Calculated properties

Task: estimate the r2SCAN+rVV10 with HSE06 band edges result for a Fm-3m Cu(100) contact to F-43m GaAs(100) (remark: this method failed a lab check: a barrier's change between two metals on one substrate).
Answer: barrier height ΦBn 1.03 eV and barrier height ΦBp 0.272 eV
Experiment gives Cu on GaAs a Schottky barrier for electrons of 0.82 eV (300 K) and a Schottky barrier for holes of 0.45 eV (p-type, I-V).

Task: estimate the r2SCAN+rVV10 result for Pnma Ni2Ge(100) on P4/mbm Hf3Si2(100).
Answer: work of separation (WoS) 4.56 J m⁻², smallest cross-interface atomic separation 2.29 Å and work function of Ni2Ge minus that of Hf3Si2 1.49 eV

Q: What does r2SCAN+rVV10 give for Pnnm OsAs2(010) grown on I-42d CuInSe2(103)?
A: The work of separation (WoS) is 0.954 J m⁻², the smallest cross-interface atomic separation is 2.34 Å and the interface dipole Δ is -0.0645 eV.

Task: estimate the r²SCAN result for Mo5As4 (space group I4/m, #87).
Answer: enthalpy of formation -0.3 eV/atom